Dy6ReO12 (space group P21/c) | DFT (PBEsol) (remark: 4f levels left out) | theoretical energy band gap 0.47 eV
GaRu4Ge3 (space group R3, rhombohedral) | Meep, on r2SCAN+rVV10 | contrast of the reticle's dense line/space pattern 96.5 % | mask ΔBF between two pitches 5.3 nm
Cs4ZnSnSb2Te2 (space group Pccm), temperature: 300 | DFT (r2SCAN) | c-axis κ_lat at room temperature from first-principles Boltzmann transport (r²SCAN) 0.89 W/m-K
Bi2Au2Cu4Pd2MgCa (space group Cm, monoclinic) | DFT (r2SCAN) | cell volume per atom 17.7 Å³/atom